Calculated properties

| Formula | Case | Theory | Remark | Result |
|---|---|---|---|---|
| hydroxylated monoclinic HfO2(-111), with 2.3 terminal OH, 2.3 bridging OH and 2.3 H2O per nm² | C atom (in C2H6In; bonded to 3 H and In; one of 2 alike) of the adsorbed product of the step O-H* + InMe3 → O-InMe2* + CH4, coverage 0.76 per nm² | PBEsol ΔSCF on r2SCAN+rVV10 geometries | not checked against measurements; the product may have lower forms | core-level C 1s binding-energy shift (relative to C bonded to 3 H and In in gaseous InMe3) -0.64 eV |
| clean α-Al₂O₃(0001) surface | C atom (bonded to 3 H and Si; one of 6 alike) of intact adsorbed SiMe3(NHSiMe3), surface concentration Γ = 0.73 nm⁻² | PBEsol ΔSCF on r2SCAN+rVV10 geometries | not checked against measurements | core-level C 1s binding-energy shift (relative to C bonded to 3 H and Si in gaseous SiMe3(NHSiMe3)) -0.35 eV |
| (101) face of alpha-cristobalite SiO₂ carrying 4.9 hydroxyls per square nanometre as single silanols | C atom (bonded to 3 H and C; one of 6 alike) of intact adsorbed La(iPrCp)3, surface concentration Γ = 0.61 nm⁻² | PBEsol ΔSCF on r2SCAN+rVV10 geometries | not checked against measurements | core-level C 1s binding-energy shift (relative to C bonded to 3 H and C in gaseous La(iPrCp)3, a mean over 6 such atoms) -0.42 eV |
| bare Ru(0001) surface | C atom (in C5H16NSi2; bonded to 3 H and Si; one of 5 alike) of reacted SiMe3(NHSiMe3) (split into C5H16NSi2 (on Ru) and CH3 (on Ru)), surface concentration Γ = 0.99 nm⁻² | RPBE ΔSCF on r2SCAN+rVV10 geometries | not checked against measurements; other products may be lower | core-level C 1s binding-energy shift (relative to C bonded to 3 H and Si in gaseous SiMe3(NHSiMe3), after adding the adsorbate-free surface's work function) -0.69 eV |